According to DFT (PBEsol), Li4Ga2Al2Se3S5 [P1] has a hole mass (harmonic mean over directions) of 0.636 m_e.
At the DFT (PBEsol) level, Pb4Sn2S3Se3 [#8] shows a shear modulus (Hill average) of 28.06 GPa, a Young's modulus (Hill average) of 70.80 GPa, a Poisson's ratio (Hill average) of 0.262, a longitudinal speed of sound in a polycrystal of 3.446 km/s and a transverse speed of sound in a polycrystal of 1.958 km/s.